Q: What does PBE+D3(BJ) give for TaNbMo2S8 in Imm2, no. 44?
A: The a-axis lattice constant is 3.224 angstrom, the b-axis length is 23.96 angstrom, the cell length c is 5.591 angstrom, the volumetric mass density is 5.553 g/cm³, the mean nearest-neighbour (NN) spacing is 2.430 angstrom and the minimum first-shell distance around Ta is 2.442 angstrom.

Q: What does PBE+U give for EuNi4Ge2 in P42/mnm, no. 136?
A: The a-axis lattice constant is 7.436 angstrom and the cell length c is 3.746 angstrom.

Task: estimate the GGA-PBEsol result for ordered Ge0.25Si0.75C in P3m1, no. 156 (+0.75% biaxial strain in the (0001) plane).
Answer: a-axis lattice constant 3.139 angstrom, cell length c 10.19 angstrom, volumetric mass density 3.914 g/cm³, mean nearest-neighbour (NN) spacing 1.899 angstrom, minimum first-shell distance around C 1.878 angstrom and largest C–ligand distance in the first coordination shell 1.993 angstrom

Task: estimate the GGA-PBE result for GeZr2O6 in C2, no. 5.
Answer: a-axis lattice constant 9.920 angstrom, b-axis length 6.065 angstrom, cell length c 6.415 angstrom, volumetric mass density 3.023 g/cm³, mean nearest-neighbour (NN) spacing 1.852 angstrom and cell angle beta (conventional cell) 92.38 °